DFT results

* amorphous HfZrOxNy (Hf:Zr = 54:46, O:N = 50:50): r2SCAN+rVV10 (remark: a learned potential made the glass) harmonic heat capacity (100 K) 0.126 J/(g K), harmonic heat capacity (150 K) 0.188 J/(g K), harmonic heat capacity (200 K) 0.238 J/(g K), harmonic heat capacity (250 K) 0.275 J/(g K), harmonic heat capacity (300 K) 0.302 J/(g K), harmonic heat capacity (400 K) 0.337 J/(g K)
* amorphous Ge8Se65Te27: r2SCAN+rVV10 (remark: a learned potential made the glass) harmonic heat capacity (100 K) 0.204 J/(g K), harmonic heat capacity (150 K) 0.235 J/(g K), harmonic heat capacity (200 K) 0.249 J/(g K), harmonic heat capacity (250 K) 0.257 J/(g K), harmonic heat capacity (300 K) 0.261 J/(g K), harmonic heat capacity (400 K) 0.266 J/(g K)
* amorphous Hf0.82Al0.18O1.91: r2SCAN+rVV10 (remark: a learned potential made the glass) harmonic heat capacity (500 K) 0.352 J/(g K), harmonic heat capacity (600 K) 0.365 J/(g K)
* amorphous Sn0.71Zr0.29O2: r2SCAN+rVV10 (remark: a learned potential made the glass) harmonic heat capacity (100 K) 0.158 J/(g K), harmonic heat capacity (150 K) 0.243 J/(g K), harmonic heat capacity (200 K) 0.309 J/(g K), harmonic heat capacity (250 K) 0.359 J/(g K), harmonic heat capacity (300 K) 0.395 J/(g K), harmonic heat capacity (400 K) 0.441 J/(g K)
* amorphous Si0.51Ge0.25Sr0.24O1.76: r2SCAN+rVV10 (remark: a learned potential made the glass) harmonic heat capacity (500 K) 0.699 J/(g K), harmonic heat capacity (600 K) 0.735 J/(g K)
* amorphous C8N18O9Si65 (mass density 2.671 g cm⁻³): r2SCAN+rVV10 (remark: a learned potential made the glass) harmonic heat capacity (100 K) 0.235 J/(g K), harmonic heat capacity (150 K) 0.400 J/(g K), harmonic heat capacity (200 K) 0.536 J/(g K), harmonic heat capacity (250 K) 0.642 J/(g K), harmonic heat capacity (300 K) 0.725 J/(g K), harmonic heat capacity (400 K) 0.839 J/(g K)
* amorphous Se54Si46: r2SCAN+rVV10 (remark: a learned potential made the glass) harmonic heat capacity (500 K) 0.426 J/(g K), harmonic heat capacity (600 K) 0.433 J/(g K)
* amorphous Sb29Te71: r2SCAN+rVV10 (remark: a learned potential made the glass) harmonic heat capacity (500 K) 0.197 J/(g K), harmonic heat capacity (600 K) 0.197 J/(g K)
* amorphous Hf0.82Zr0.1La0.08O1.96: r2SCAN+rVV10 (remark: a learned potential made the glass) harmonic heat capacity (100 K) 0.121 J/(g K), harmonic heat capacity (150 K) 0.180 J/(g K), harmonic heat capacity (200 K) 0.226 J/(g K), harmonic heat capacity (250 K) 0.260 J/(g K), harmonic heat capacity (300 K) 0.285 J/(g K), harmonic heat capacity (400 K) 0.316 J/(g K)
* amorphous B21Fe61P18: r²SCAN (remark: a learned potential made the glass) harmonic heat capacity (500 K) 0.553 J/(g K), harmonic heat capacity (600 K) 0.564 J/(g K)
* amorphous Al0.91Mg0.09O1.455: r2SCAN+rVV10 (remark: a learned potential made the glass) harmonic heat capacity (100 K) 0.221 J/(g K), harmonic heat capacity (150 K) 0.398 J/(g K), harmonic heat capacity (200 K) 0.557 J/(g K), harmonic heat capacity (250 K) 0.688 J/(g K), harmonic heat capacity (300 K) 0.792 J/(g K), harmonic heat capacity (400 K) 0.935 J/(g K)
* amorphous Sb55Se10Te35: r2SCAN+rVV10 (remark: a learned potential made the glass) harmonic heat capacity (100 K) 0.174 J/(g K), harmonic heat capacity (150 K) 0.191 J/(g K), harmonic heat capacity (200 K) 0.198 J/(g K), harmonic heat capacity (250 K) 0.202 J/(g K), harmonic heat capacity (300 K) 0.204 J/(g K), harmonic heat capacity (400 K) 0.206 J/(g K)
* amorphous Sb36Ge31Se33: r2SCAN+rVV10 (remark: a learned potential made the glass) harmonic heat capacity (500 K) 0.266 J/(g K), harmonic heat capacity (600 K) 0.267 J/(g K)
* amorphous Ag25Se9Te66: r2SCAN+rVV10 (remark: a learned potential made the glass) harmonic heat capacity (500 K) 0.209 J/(g K), harmonic heat capacity (600 K) 0.210 J/(g K)
* amorphous Sn56Zn38Zr6 oxide: r2SCAN+rVV10 (remark: a learned potential made the glass) harmonic heat capacity (100 K) 0.177 J/(g K), harmonic heat capacity (150 K) 0.261 J/(g K), harmonic heat capacity (200 K) 0.327 J/(g K), harmonic heat capacity (250 K) 0.375 J/(g K), harmonic heat capacity (300 K) 0.410 J/(g K), harmonic heat capacity (400 K) 0.454 J/(g K)
* amorphous Hf0.59Si0.3Al0.11O1.945: r2SCAN+rVV10 (remark: a learned potential made the glass) harmonic heat capacity (100 K) 0.139 J/(g K), harmonic heat capacity (150 K) 0.208 J/(g K), harmonic heat capacity (200 K) 0.265 J/(g K), harmonic heat capacity (250 K) 0.310 J/(g K), harmonic heat capacity (300 K) 0.345 J/(g K), harmonic heat capacity (400 K) 0.393 J/(g K)
* amorphous Zn0.8W0.2O1.4: r2SCAN+rVV10 (remark: a learned potential made the glass) harmonic heat capacity (500 K) 0.483 J/(g K), harmonic heat capacity (600 K) 0.498 J/(g K)
* amorphous Si10Ge6Te49Se35: r2SCAN+rVV10 (remark: a learned potential made the glass; the alloy has partly unmixed) harmonic heat capacity (500 K) 0.251 J/(g K), harmonic heat capacity (600 K) 0.252 J/(g K)
* amorphous Sn52In38Zn10 oxide: r2SCAN+rVV10 (remark: a learned potential made the glass) harmonic heat capacity (100 K) 0.164 J/(g K), harmonic heat capacity (150 K) 0.240 J/(g K), harmonic heat capacity (200 K) 0.299 J/(g K), harmonic heat capacity (250 K) 0.343 J/(g K), harmonic heat capacity (300 K) 0.375 J/(g K), harmonic heat capacity (400 K) 0.415 J/(g K)
* amorphous Hf0.67Si0.27Zr0.06O2: r2SCAN+rVV10 (remark: a learned potential made the glass) harmonic heat capacity (500 K) 0.392 J/(g K), harmonic heat capacity (600 K) 0.408 J/(g K)
* amorphous Ge43Te57: r2SCAN+rVV10 (remark: a learned potential made the glass) harmonic heat capacity (100 K) 0.189 J/(g K), harmonic heat capacity (150 K) 0.214 J/(g K), harmonic heat capacity (200 K) 0.224 J/(g K), harmonic heat capacity (250 K) 0.230 J/(g K), harmonic heat capacity (300 K) 0.233 J/(g K), harmonic heat capacity (400 K) 0.236 J/(g K)
* amorphous Se0.6As0.2Te0.2: r2SCAN+rVV10 (remark: a learned potential made the glass) harmonic heat capacity (500 K) 0.280 J/(g K), harmonic heat capacity (600 K) 0.281 J/(g K)
* amorphous Sn0.76Mg0.19Ga0.05O1.785: r2SCAN+rVV10 (remark: a learned potential made the glass) harmonic heat capacity (100 K) 0.165 J/(g K), harmonic heat capacity (150 K) 0.252 J/(g K), harmonic heat capacity (200 K) 0.321 J/(g K), harmonic heat capacity (250 K) 0.373 J/(g K), harmonic heat capacity (300 K) 0.411 J/(g K), harmonic heat capacity (400 K) 0.460 J/(g K)
* amorphous Si–C–H (59 at.% Si, 30 at.% C and 11 at.% H, mass density 2.535 g cm⁻³): r2SCAN+rVV10 (remark: a learned potential made the glass) harmonic heat capacity (100 K) 0.222 J/(g K), harmonic heat capacity (150 K) 0.395 J/(g K), harmonic heat capacity (200 K) 0.545 J/(g K), harmonic heat capacity (250 K) 0.668 J/(g K), harmonic heat capacity (300 K) 0.765 J/(g K), harmonic heat capacity (400 K) 0.901 J/(g K)